Computed values

Task: estimate the r²SCAN+U ΔSCF, scaled to measurement result for rubidium hexafluorosilicate (space group P-3m1, no. 164).
Answer: estimated energy of Eu²⁺'s lowest 4f-5d absorption 3.84 eV

Q: What does r²SCAN+U ΔSCF, scaled to measurement give for strontium thioaluminate (space group I422, no. 97)?
A: The estimated energy of Eu²⁺'s lowest 4f-5d absorption is 2.93 eV.

Q: What does r²SCAN+U ΔSCF, scaled to measurement give for BaBrCl (space group P4/nmm)?
A: The estimated energy of Eu²⁺'s lowest 4f-5d absorption is 3.26 eV.

Task: estimate the r²SCAN+U ΔSCF, scaled to measurement result for gamma-dicalcium silicate.
Answer: estimated energy of Eu²⁺'s lowest 4f-5d absorption 1.87 eV

Q: What does r²SCAN+U ΔSCF, scaled to measurement give for rubidium tetrathiophosphate (space group Pnma, no. 62)?
A: The estimated energy of Eu²⁺'s lowest 4f-5d absorption is 2.75 eV.

Task: estimate the r²SCAN+U ΔSCF, scaled to measurement result for hexagonal barium bromide (space group P-62m, no. 189).
Answer: estimated energy of Eu²⁺'s lowest 4f-5d absorption 3.29 eV

Q: What does r²SCAN+U ΔSCF, scaled to measurement give for matlockite-type BaBrF (space group P4/nmm)?
A: The estimated energy of Eu²⁺'s lowest 4f-5d absorption is 3.48 eV.

Q: What does r²SCAN+U ΔSCF estimate, scaled to measurement give for Ba2Ca(BO3)2 (space group C2/m, no. 12)?
A: The estimated energy of Eu²⁺'s lowest 4f-5d absorption is 3.04 eV.